DFT results

formula; space group; theory; mean atomic volume [Å3/atom]
Ce2ThCmO8; P4/mmm; DFT-r2SCAN; 13.7
KLiAgSbSe2S2; C2; r2SCAN+rVV10; 25.6